GGA-PBEsol predicts that Co5Si in P4/mmm has a transverse speed of sound in a polycrystal of 3.533 km/s and an elastic Debye temperature of 538.6 K.
GGA-PBEsol predicts that TaFeGe in P63mc has a transverse speed of sound in a polycrystal of 2.689 km/s and an elastic Debye temperature of 369.5 K.
SevenNet-l3i5 (machine-learned potential) gives Ag3AuO6 in P1 a transverse speed of sound in a polycrystal of 1.929 km/s and an elastic Debye temperature of 269.1 K.
r²SCAN gives YMn3Al2Ga2O12 in C2/m (remark: not the ground state) a transverse speed of sound in a polycrystal of 4.779 km/s and an elastic Debye temperature of 745.2 K.
r²SCAN gives MgCdZn4S2Se4 in P1 a transverse speed of sound in a polycrystal of 2.341 km/s and an elastic Debye temperature of 274.2 K.
GGA-PBEsol gives AlGa3NPAs2 in Cm a transverse speed of sound in a polycrystal of 3.283 km/s and an elastic Debye temperature of 410.2 K.
SevenNet-0 (machine-learned potential) gives LaNi3PtGa6 in Amm2 a transverse speed of sound in a polycrystal of 1.673 km/s and an elastic Debye temperature of 223.8 K.
MACE-MPA-0 (machine-learned potential) gives In4Ta3NbO16 in C2 a transverse speed of sound in a polycrystal of 2.910 km/s and an elastic Debye temperature of 417.6 K.
r²SCAN predicts that YLuSi2 in Pm has a transverse speed of sound in a polycrystal of 3.357 km/s and an elastic Debye temperature of 401.4 K.
GGA-PBEsol predicts that Lu4S5O3 in Cm has a transverse speed of sound in a polycrystal of 2.045 km/s and an elastic Debye temperature of 259.4 K.
GGA-PBEsol gives Fr3CuAg2Sb2 in C2/m a transverse speed of sound in a polycrystal of 0.953 km/s and an elastic Debye temperature of 96.41 K.
EAM (force field) gives Ti3AlCu12 in Fmm2 a transverse speed of sound in a polycrystal of 1.956 km/s and an elastic Debye temperature of 275.1 K.